{"compound": "monoclinic YScBr3", "space_group": "C2/m", "method": "HSE", "theoretical minimum direct energy gap [eV]": 1.22, "theoretical Eg (with SOC) [eV]": 1.05}
{"compound": "monoclinic FrKMnCl4", "space_group": "P21/m", "method": "HSE", "theoretical minimum direct energy gap [eV]": 5.20, "theoretical Eg (with SOC) [eV]": 5.20}
{"compound": "monoclinic VP2O6", "space_group": "C2/c", "method": "HSE", "theoretical minimum direct energy gap [eV]": 4.16}
{"compound": "KBiMnBr6", "space_group": "P-31c", "method": "r²SCAN+U+rVV10", "theoretical minimum direct energy gap [eV]": 3.73, "theoretical Eg (with SOC) [eV]": 2.72}
{"compound": "monoclinic SrBiCuS3", "space_group": "P21/m", "method": "r²SCAN", "theoretical minimum direct energy gap [eV]": 1.20, "theoretical Eg (with SOC) [eV]": 0.54}
{"compound": "Tl3TbEr2Se6", "space_group": "C2/m", "method": "HSE", "remark": "4f levels left out", "theoretical minimum direct energy gap [eV]": 2.15, "theoretical Eg (with SOC) [eV]": 1.56, "theoretical minimum vertical band gap in the presence of SOC [eV]": 1.92}
{"compound": "orthorhombic Ag2ClF2", "space_group": "Fddd", "method": "HSE", "theoretical minimum direct energy gap [eV]": 0.96}
{"compound": "trigonal PbEu3I8", "space_group": "P3m1", "method": "HSE", "theoretical minimum direct energy gap [eV]": 2.22}
{"compound": "triclinic C11H5N3O4", "space_group": "P-1", "method": "HSE", "theoretical minimum direct energy gap [eV]": 2.40, "theoretical Eg (with SOC) [eV]": 2.37}
{"compound": "tetragonal CaSb3O4Br3", "space_group": "I4mm", "method": "HSE", "theoretical minimum direct energy gap [eV]": 1.92, "theoretical Eg (with SOC) [eV]": 1.66, "theoretical minimum vertical band gap in the presence of SOC [eV]": 1.86}
{"compound": "CsRbNaCl3", "space_group": "P21/m", "method": "HSE", "theoretical minimum direct energy gap [eV]": 5.99, "theoretical Eg (with SOC) [eV]": 5.98}
{"compound": "monoclinic Fe3Se4S2", "space_group": "Pm", "method": "r²SCAN", "theoretical minimum direct energy gap [eV]": 0.93}
{"compound": "anti-Ruddlesden–Popper Ca4As2O", "method": "HSE", "theoretical minimum direct energy gap [eV]": 2.21, "theoretical Eg (with SOC) [eV]": 1.87}
{"compound": "monoclinic Ag(NO3)2", "space_group": "P21/c", "method": "HSE", "theoretical minimum direct energy gap [eV]": 2.15}
{"compound": "monoclinic Rb2KTlI4", "space_group": "P2/m", "method": "HSE", "theoretical minimum direct energy gap [eV]": 4.28, "theoretical Eg (with SOC) [eV]": 3.87, "theoretical minimum vertical band gap in the presence of SOC [eV]": 3.89}
{"compound": "monoclinic Na3Li2IO6", "space_group": "C2/m", "method": "HSE", "theoretical minimum direct energy gap [eV]": 4.39, "theoretical Eg (with SOC) [eV]": 4.23, "theoretical minimum vertical band gap in the presence of SOC [eV]": 4.40}
{"compound": "triclinic SrAlSi5O2N7", "space_group": "P1", "method": "HSE", "theoretical minimum direct energy gap [eV]": 5.21, "theoretical Eg (with SOC) [eV]": 4.75}
{"compound": "tetragonal CaIn2S4", "space_group": "P4122", "method": "HSE", "theoretical minimum direct energy gap [eV]": 1.93, "theoretical Eg (with SOC) [eV]": 1.90, "observed": "CaIn2S4 (Fd-3m): optical gap = 2.03 eV (powder, direct, hydrothermal microspheres, UV-Vis DRS Tauc plot), band gap = 1.98 eV"}
{"compound": "BiCuO3", "space_group": "Pnma", "method": "GW (G₀W₀@r²SCAN)", "theoretical minimum direct energy gap [eV]": 1.44, "quasi-particle pole strength at the valence band top": 0.68, "Z_CBM": 0.67, "theoretical Eg (with SOC) [eV]": 1.45, "theoretical minimum vertical band gap in the presence of SOC [eV]": 1.45}
{"compound": "monoclinic LiSbBr4", "space_group": "P2/m", "method": "r²SCAN+rVV10", "theoretical minimum direct energy gap [eV]": 2.29, "theoretical Eg (with SOC) [eV]": 1.89}
{"compound": "Li3MnSbO6", "space_group": "C2", "method": "HSE", "theoretical minimum direct energy gap [eV]": 4.32, "theoretical Eg (with SOC) [eV]": 4.21}
{"compound": "monoclinic BaAl4Te7", "space_group": "Pc", "method": "r²SCAN+rVV10", "theoretical minimum direct energy gap [eV]": 2.05, "theoretical Eg (with SOC) [eV]": 1.87}
{"compound": "CoMn2O6", "space_group": "P-31m", "method": "HSE", "theoretical minimum direct energy gap [eV]": 2.85}
{"compound": "C3H8N2S2", "space_group": "P21/c", "method": "r²SCAN+rVV10", "theoretical minimum direct energy gap [eV]": 3.09}
{"compound": "trigonal NaMgSnCl6", "space_group": "P-31c", "method": "HSE", "theoretical minimum direct energy gap [eV]": 3.27, "theoretical Eg (with SOC) [eV]": 0.83}
{"compound": "orthorhombic CrO3", "space_group": "Ama2", "method": "HSE", "theoretical minimum direct energy gap [eV]": 3.49, "theoretical Eg (with SOC) [eV]": 3.41, "observed": "optical gap = 2.0 eV (crystalline)"}
{"compound": "monoclinic Cs3La2PuTe6", "space_group": "C2/m", "method": "HSE", "theoretical minimum direct energy gap [eV]": 2.24}
{"compound": "monoclinic Sr6As2PI3", "space_group": "C2/m", "method": "r²SCAN+rVV10", "theoretical minimum direct energy gap [eV]": 1.87, "theoretical Eg (with SOC) [eV]": 1.69}
{"compound": "monoclinic CsPuGeS3", "space_group": "P21/m", "method": "HSE", "theoretical minimum direct energy gap [eV]": 1.46}
{"compound": "cubic Cs2NiH6", "space_group": "Fm-3m", "method": "HSE", "theoretical minimum direct energy gap [eV]": 4.50, "theoretical Eg (with SOC) [eV]": 4.42}
{"compound": "orthorhombic YTiF6", "space_group": "Immm", "method": "HSE", "theoretical minimum direct energy gap [eV]": 3.12}
{"compound": "monoclinic C15H15IN2O4", "space_group": "Cc", "method": "r²SCAN+rVV10", "theoretical minimum direct energy gap [eV]": 2.62, "theoretical Eg (with SOC) [eV]": 2.59}